* dissociation of adsorbed CH2N into adsorbed CH2 and N on W(110): rev-vdW-DF2 TS C···N distance (bond cleavage) 2.02 Å, absolute value of the transition-state imaginary frequency, frozen slab 497 cm⁻¹, q_Bader(ads) at the TS -1.52 e, zero-point vibrational energy correction to the forward reaction barrier -0.13 eV
* scission of surface-bound CNH2 into surface-bound NH2 and a carbon adatom on the Al/Ni termination of NiAl(110): rev-vdW-DF2 TS C···N distance (bond cleavage) 2.20 Å, absolute value of the transition-state imaginary frequency, frozen slab 232 cm⁻¹, q_Bader(ads) at the TS -1.97 e, zero-point vibrational energy correction to the forward reaction barrier -0.06 eV
* CNH2* → NH2* + C* on Si-terminated Mo3Si(110): rev-vdW-DF2 TS C···N distance (bond cleavage) 1.98 Å, absolute value of the transition-state imaginary frequency, frozen slab 351 cm⁻¹, q_Bader(ads) at the TS -1.45 e, zero-point vibrational energy correction to the forward reaction barrier -0.10 eV
* CNH2* dissociation into NH2* and C* on the Al-terminated γ-TiAl(110) surface: rev-vdW-DF2 TS C···N distance (bond cleavage) 2.12 Å, absolute value of the transition-state imaginary frequency, frozen slab 288 cm⁻¹, q_Bader(ads) at the TS -2.37 e, zero-point vibrational energy correction to the forward reaction barrier -0.08 eV
* bond scission of adsorbed CH2NH that gives CH2* and NH* on the Si-terminated (111) surface of CoSi2: rev-vdW-DF2 (remark: the barrier may be too low, as DFT didn't follow the whole path) TS C···N distance (bond cleavage) 2.14 Å, absolute value of the transition-state imaginary frequency, frozen slab 233 cm⁻¹, q_Bader(ads) at the TS -1.62 e, zero-point vibrational energy correction to the forward reaction barrier -0.11 eV
* CNH2* → NH2* + C* on C-precovered Rh(111) (4.0 C/nm²), simulation cell of 1.01 nm² in the surface plane: rev-vdW-DF2 (remark: the layer rearranges into a higher form than its reference, and a lower one may exist) TS C···N distance (bond cleavage) 2.16 Å, absolute value of the transition-state imaginary frequency, frozen slab 327 cm⁻¹, q_Bader(ads) at the TS -0.40 e, zero-point vibrational energy correction to the forward reaction barrier -0.06 eV
* the reaction CH3NH2* → CH3* + NH2* on Si-terminated MnP-type RhSi(011) (axes b < a < c): rev-vdW-DF2 TS C···N distance (bond cleavage) 2.29 Å, absolute value of the transition-state imaginary frequency, frozen slab 471 cm⁻¹, q_Bader(ads) at the TS -0.43 e, zero-point vibrational energy correction to the forward reaction barrier -0.18 eV
* the reaction CH3NC(CH3)(O)NCH3* → CH3NC(CH3)O* + CH3N* on Ru(0001): rev-vdW-DF2 TS C···N distance (bond cleavage) 2.02 Å, absolute value of the transition-state imaginary frequency, frozen slab 380 cm⁻¹, q_Bader(ads) at the TS -1.05 e, zero-point vibrational energy correction to the forward reaction barrier -0.07 eV
* CH3NCH(a) → CH3N(a) + CH(a), TiN(100), N/Ti termination: rev-vdW-DF2 TS C···N distance (bond cleavage) 2.24 Å, absolute value of the transition-state imaginary frequency, frozen slab 118 cm⁻¹, q_Bader(ads) at the TS -0.59 e, zero-point vibrational energy correction to the forward reaction barrier -0.06 eV
* the reaction CHNH2* → NH2* + CH* on Si-terminated ZrSi2(021) (axes c < a < b): rev-vdW-DF2 TS C···N distance (bond cleavage) 1.83 Å, absolute value of the transition-state imaginary frequency, frozen slab 565 cm⁻¹, q_Bader(ads) at the TS -1.33 e, zero-point vibrational energy correction to the forward reaction barrier -0.10 eV
* CH2NH* dissociation into CH2* and NH* on the Al-terminated θ-CuAl2(001) surface: rev-vdW-DF2 TS C···N distance (bond cleavage) 2.33 Å, absolute value of the transition-state imaginary frequency, frozen slab 437 cm⁻¹, q_Bader(ads) at the TS -2.12 e, zero-point vibrational energy correction to the forward reaction barrier -0.14 eV
* dissociation of adsorbed CH2N into adsorbed CH2 and N on Ir(111): rev-vdW-DF2 TS C···N distance (bond cleavage) 1.99 Å, absolute value of the transition-state imaginary frequency, frozen slab 497 cm⁻¹, q_Bader(ads) at the TS -0.66 e, zero-point vibrational energy correction to the forward reaction barrier -0.10 eV
* CH3N(C)CHC(a) → CH3NC(a) + CHC(a), CoAl(110), Al/Co termination: rev-vdW-DF2 (remark: a much lower path may exist) TS C···N distance (bond cleavage) 1.85 Å, absolute value of the transition-state imaginary frequency, frozen slab 400 cm⁻¹, q_Bader(ads) at the TS -1.47 e, zero-point vibrational energy correction to the forward reaction barrier -0.08 eV
* elementary step CHNH2* → NH2* + CH* on the Mo/N termination of β-Mo2N(001): rev-vdW-DF2 TS C···N distance (bond cleavage) 1.90 Å, absolute value of the transition-state imaginary frequency, frozen slab 485 cm⁻¹, q_Bader(ads) at the TS -0.94 e, zero-point vibrational energy correction to the forward reaction barrier -0.10 eV
* reaction CH2NH* → CH2* + NH* on Mo/Si-terminated tetragonal MoSi2(110): rev-vdW-DF2 TS C···N distance (bond cleavage) 2.21 Å, absolute value of the transition-state imaginary frequency, frozen slab 352 cm⁻¹, q_Bader(ads) at the TS -1.44 e, zero-point vibrational energy correction to the forward reaction barrier -0.11 eV
* reaction CN* → C* + N* on Hf/N-terminated HfN(100): rev-vdW-DF2 (remark: the program warned about an electronic state; a much lower path may exist) TS C···N distance (bond cleavage) 2.58 Å, absolute value of the transition-state imaginary frequency, frozen slab 291 cm⁻¹, q_Bader(ads) at the TS -1.55 e, zero-point vibrational energy correction to the forward reaction barrier -0.04 eV
* CHNH2* → NH2* + CH* on Si-terminated C54-TiSi2(111): rev-vdW-DF2 TS C···N distance (bond cleavage) 2.03 Å, absolute value of the transition-state imaginary frequency, frozen slab 437 cm⁻¹, q_Bader(ads) at the TS -1.49 e, zero-point vibrational energy correction to the forward reaction barrier -0.10 eV
* scission of surface-bound CNH2 into surface-bound NH2 and a carbon adatom on the Al/Ir termination of IrAl(110): rev-vdW-DF2 (remark: the surface itself rearranges) TS C···N distance (bond cleavage) 2.35 Å, absolute value of the transition-state imaginary frequency, frozen slab 106 cm⁻¹, q_Bader(ads) at the TS -1.17 e, zero-point vibrational energy correction to the forward reaction barrier -0.10 eV
* decomposition of adsorbed CH2NH to adsorbed CH2 and adsorbed NH on the Mo(321) surface: rev-vdW-DF2 TS C···N distance (bond cleavage) 1.88 Å, absolute value of the transition-state imaginary frequency, frozen slab 494 cm⁻¹, q_Bader(ads) at the TS -1.21 e, zero-point vibrational energy correction to the forward reaction barrier -0.09 eV
* CNH2* dissociation into NH2* and C* on the Ru/Si-terminated (110) surface of CsCl-type RuSi: rev-vdW-DF2 (remark: the surface itself rearranges) TS C···N distance (bond cleavage) 1.88 Å, absolute value of the transition-state imaginary frequency, frozen slab 319 cm⁻¹, q_Bader(ads) at the TS -1.37 e, zero-point vibrational energy correction to the forward reaction barrier -0.10 eV
* decomposition of adsorbed CHNH2 to adsorbed NH2 and adsorbed CH on the Co(0001) surface: rev-vdW-DF2 TS C···N distance (bond cleavage) 1.96 Å, absolute value of the transition-state imaginary frequency, frozen slab 392 cm⁻¹, q_Bader(ads) at the TS -0.58 e, zero-point vibrational energy correction to the forward reaction barrier -0.08 eV
* cleavage of adsorbed CH3C(CH2)(CH3)N into adsorbed CH3C(CH2)CH3 and one N adatom on the N-terminated (10-11) face of epsilon-TaN: rev-vdW-DF2 TS C···N distance (bond cleavage) 2.24 Å, absolute value of the transition-state imaginary frequency, frozen slab 234 cm⁻¹, q_Bader(ads) at the TS -1.41 e, zero-point vibrational energy correction to the forward reaction barrier -0.06 eV
* HCN_ads → CH_ads + N_ads on silicon-terminated NbSi2(10-12): rev-vdW-DF2 (remark: the barrier may be far too high, as the path may not begin at the reactant's lowest pose) TS C···N distance (bond cleavage) 1.78 Å, absolute value of the transition-state imaginary frequency, frozen slab 512 cm⁻¹, q_Bader(ads) at the TS -2.43 e, zero-point vibrational energy correction to the forward reaction barrier -0.09 eV
* CHNH(a) → CH(a) + NH(a), CoSi(100), Co/Si termination: rev-vdW-DF2 TS C···N distance (bond cleavage) 2.11 Å, absolute value of the transition-state imaginary frequency, frozen slab 321 cm⁻¹, q_Bader(ads) at the TS -1.56 e, zero-point vibrational energy correction to the forward reaction barrier -0.10 eV
* CH3NH(a) → CH3(a) + NH(a), NiSi(111), Ni/Si termination: rev-vdW-DF2 TS C···N distance (bond cleavage) 2.25 Å, absolute value of the transition-state imaginary frequency, frozen slab 524 cm⁻¹, q_Bader(ads) at the TS -1.21 e, zero-point vibrational energy correction to the forward reaction barrier -0.12 eV
* bond scission of adsorbed CH3NH that gives CH3* and NH* on the Si-terminated (110) surface of Mo5Si3: rev-vdW-DF2 TS C···N distance (bond cleavage) 2.09 Å, absolute value of the transition-state imaginary frequency, frozen slab 662 cm⁻¹, q_Bader(ads) at the TS -0.68 e, zero-point vibrational energy correction to the forward reaction barrier -0.15 eV
* the reaction CH3N* → CH3* + N* on Al/Rh-terminated RhAl(110): rev-vdW-DF2 TS C···N distance (bond cleavage) 2.05 Å, absolute value of the transition-state imaginary frequency, frozen slab 530 cm⁻¹, q_Bader(ads) at the TS -1.48 e, zero-point vibrational energy correction to the forward reaction barrier -0.10 eV
* the reaction CH2CHCHN(CH2)CH2* → CH2NCH2* + CH2CHCH* on Si-terminated NiSi2(111): rev-vdW-DF2 TS C···N distance (bond cleavage) 2.02 Å, absolute value of the transition-state imaginary frequency, frozen slab 486 cm⁻¹, q_Bader(ads) at the TS -1.89 e, zero-point vibrational energy correction to the forward reaction barrier -0.15 eV
* the reaction CH3NH* → CH3* + NH* on Cu(111): rev-vdW-DF2 TS C···N distance (bond cleavage) 2.09 Å, absolute value of the transition-state imaginary frequency, frozen slab 414 cm⁻¹, q_Bader(ads) at the TS -0.57 e, zero-point vibrational energy correction to the forward reaction barrier -0.11 eV
* scission of surface-bound CNH2 into surface-bound NH2 and a carbon adatom on the Al/Sc termination of Al3Sc(111): rev-vdW-DF2 TS C···N distance (bond cleavage) 2.18 Å, absolute value of the transition-state imaginary frequency, frozen slab 323 cm⁻¹, q_Bader(ads) at the TS -2.68 e, zero-point vibrational energy correction to the forward reaction barrier -0.12 eV
* CNH* → NH* + C* on Si-terminated TaSi2(10-12): rev-vdW-DF2 (remark: the barrier may be far too high, as the path may not begin at the reactant's lowest pose) TS C···N distance (bond cleavage) 2.02 Å, absolute value of the transition-state imaginary frequency, frozen slab 355 cm⁻¹, q_Bader(ads) at the TS -2.50 e, zero-point vibrational energy correction to the forward reaction barrier -0.10 eV
* dissociation of adsorbed CH3N into adsorbed CH3 and N on the Si/Ti-terminated Ti5Si3(0001) surface: rev-vdW-DF2 (remark: the program warned about an electronic state) TS C···N distance (bond cleavage) 2.08 Å, absolute value of the transition-state imaginary frequency, frozen slab 499 cm⁻¹, q_Bader(ads) at the TS -1.37 e, zero-point vibrational energy correction to the forward reaction barrier -0.12 eV